Q: What does r²SCAN+rVV10 give for the reaction OH* + phenol → OPh* + H2O (surface group's replacement) on α-cristobalite SiO2(101) with 4.9 single silanols per nm² (1.63 nm² cell) (remark: not checked against measurements)?
A: The adsorption energy before reaction (negative if bound) is -0.96 eV, the reaction energy (from the separated reactants to the separated products) is -0.04 eV, the reaction energy (from the separated reactants to the separated products, at the best site found) is -0.15 eV, the reaction energy (from the separated reactants to the adsorbed products, before desorption) is -0.46 eV and the desorption energy of the gaseous product is 0.42 eV.

Task: estimate the RPBE//rev-vdW-DF2 result for the reaction Rh(hfac)(CO)2* → Rh(CO)2* + hfac* on Rh(111) precovered with 15.9 Zn per nm² (1.57 nm² cell, hfac: hexafluoroacetylacetonate) (remark: the reactant is unbound in this method, so this means little).
Answer: activation barrier from the adsorbed reactant 0.54 eV

Task: estimate the DFT (PBEsol) result for the polar Pca2₁ phase of HfO₂ with 6.25 cat.% La and compensating vacancies on 1.56% of O sites (biaxially strained (+3%) (111) film, single Hf₃₀La₂O₆₃ SQS, coherent polarization reversal through the tetragonal structure) (remark: not checked against measurements; the tetragonal structure is no minimum here, so the path may pass by others).
Answer: energy of the reversed state relative to the start, with the dopants left in place 29.9 meV per formula unit and spontaneous polarization (half the charge switched along c) 37.0 μC/cm²

Task: estimate the hybrid DFT (HSE06) result for Os substituting for Ga (Os_{Ga}) in gallium nitride (GaN) (charge +2, spin 1/2, about Cs symmetry, nucleus: Ga with 4 N at 1.92 to 2.03 Å, 3.29 Å from the atom with the most spin, mean of 2 alike) (remark: the isotropic part lacks core polarization).
Answer: isotropic ⁶⁹Ga hyperfine coupling a 31.5 MHz and axial ⁶⁹Ga hyperfine coupling b (A∥ = a + 2b) 4.50 MHz